Simulation summary

1. Bi₂Sb₂S₃Te₃ (Cm): r²SCAN+D3(BJ) lattice constant a 7.177 Å, lattice constant b 4.143 Å, lattice constant c 19.80 Å, density 6.481 g/cm³, mean distance to the nearest neighbour 2.911 Å, mean distance from Te to its 3 nearest neighbours 2.978 Å
2. Al₄PAs₃ (Amm2): PBEsol mean electron effective mass 0.30 electron masses
3. Ru-Ni compound Ru₂Ni (P-3m1): PBEsol density of states within about 0.2 eV of the Fermi level 1.391 states/eV per atom, mean Fermi velocity 3.643 10⁵ m/s
4. GeBiSbTe₄, sheet: PBE lattice constant a 4.332 Å, lattice constant b 7.513 Å, mean distance to the nearest neighbour 3.029 Å, height between the outermost atoms 10.98 Å, mean distance from Ge to its 6 nearest neighbours 3.020 Å
5. sodium thallium indium carbide NaTlIn₂C₂ (P-6m2): r²SCAN density of states within about 0.4 eV of the Fermi level 0.228 states/eV per atom
6. Rb (Im-3m): PBEsol lattice constant a 5.537 Å, density 1.672 g/cm³, mean distance to the nearest neighbour 4.795 Å, mean distance from Rb to its 8 nearest neighbours 4.795 Å [lab value: a = 5.62 Å (bcc, equilibrium value at absolute zero), density 1.532 g/cm³ (body-centered cubic)]
7. chromium niobium sulfide CrNbS₄ (P-6m2): rVV10 (remark: doubtful: a missing or small moment may come from starting with too little spin, or none) density of states within about 0.4 eV of the Fermi level 0.498 states/eV per atom
8. chromium silicide Cr₃Si (Fm-3m): vdW-DF-cx net magnetic moment 0.16 μB per atom